First-principles data

compound, space group, functional, result
CrF6Ra, C2/m, r2SCAN+U, dNN(Cr–F) 1.81 Å; dNN(Ra–F) 2.82 Å
AgAl2Ir2NiTi2, P-4m2, r2SCAN, dNN(Ti–Ir) 2.62 Å; dNN(Ti–Ni) 2.62 Å; dNN(Ir–Al) 2.63 Å; dNN(Ni–Al) 2.63 Å; dNN(Ag–Al) 2.68 Å
Al6MgRh5, Immm, r2SCAN, dNN(Rh–Al) 2.56 Å; dNN(Mg–Al) 2.66 Å
BrCeH2S2, P21/m, r2SCAN, dNN(H–S) 1.34 Å; dNN(Ce–S) 2.99 Å; dNN(H–Br) 3.03 Å
CaCu2La, P63/mmc, r2SCAN, shortest Cu–Cu distance 2.46 Å; dNN(La–Cu) 3.03 Å; dNN(Ca–Cu) 3.05 Å
Cl6CsLiRe, P312, r2SCAN+rVV10, dNN(Re–Cl) 2.36 Å; dNN(Li–Cl) 2.53 Å; dNN(Cs–Cl) 3.41 Å
GeSe4Y6, Cmcm, r2SCAN+rVV10, dNN(Y–Se) 2.79 Å; dNN(Y–Ge) 2.89 Å
BiSc6Se3, P21/m, r2SCAN, dNN(Sc–Se) 2.59 Å; dNN(Bi–Sc) 2.96 Å
LiAgMgCl4, Imma, r2SCAN, dNN(Mg–Cl) 2.48 Å; dNN(Ag–Cl) 2.52 Å; dNN(Li–Cl) 2.53 Å
CoGdSi3, I4mm, r2SCAN, dNN(Co–Si) 2.21 Å; dNN(Gd–Si) 2.95 Å
Bi2InRb3, Ibam, r2SCAN+rVV10, dNN(In–Bi) 3.00 Å; dNN(Rb–Bi) 3.66 Å
BaCu3In3, Pmmn, r2SCAN, shortest Cu–Cu distance 2.58 Å; dNN(Cu–In) 2.72 Å; dNN(Ba–Cu) 3.16 Å
Cl6InMn2Na, C2/c, r2SCAN+U+rVV10, dNN(Mn–Cl) 2.41 Å; dNN(Na–Cl) 2.68 Å; dNN(In–Cl) 2.81 Å
Bi2La6PTe3, C2/m, r2SCAN+rVV10, dNN(La–P) 2.97 Å; dNN(La–Te) 3.21 Å; dNN(La–Bi) 3.22 Å
AgAuSn4, I-4m2, r2SCAN, dNN(Au–Sn) 2.79 Å; dNN(Ag–Sn) 2.81 Å
La3PtZn3, Imm2, r2SCAN, dNN(Pt–Zn) 2.61 Å; shortest Zn–Zn distance 2.66 Å; dNN(La–Pt) 2.98 Å; dNN(La–Zn) 3.12 Å
CrB-type CoY, -, r2SCAN, shortest Co–Co distance 2.24 Å; dNN(Y–Co) 2.90 Å
BPtV, Cmcm, r2SCAN, shortest B–B distance 1.72 Å; dNN(V–B) 2.24 Å; dNN(Pt–B) 2.28 Å
AgAuInZr, F-43m, r2SCAN, dNN(Ag–In) 2.93 Å; dNN(Au–In) 2.93 Å; dNN(Zr–Ag) 2.93 Å
Ba4RhSb, C2/c, r2SCAN, dNN(Ba–Rh) 3.15 Å; dNN(Ba–Sb) 3.52 Å
B4Ir5Pu2, Fmmm, r2SCAN, dNN(Ir–B) 2.12 Å; dNN(Pu–B) 3.03 Å
Li4SmTe8Y3, R-3m, r2SCAN+rVV10, dNN(Li–Te) 3.01 Å; dNN(Y–Te) 3.08 Å; dNN(Sm–Te) 3.11 Å
Ge5La5Pt2, C2/m, r2SCAN, dNN(Pt–Ge) 2.58 Å; shortest Ge–Ge distance 2.97 Å; dNN(La–Ge) 3.06 Å; dNN(La–Pt) 3.14 Å
KCuFeBr5, P1, r2SCAN+U+rVV10, dNN(Fe–Br) 2.40 Å; dNN(Cu–Br) 2.42 Å; dNN(K–Br) 3.28 Å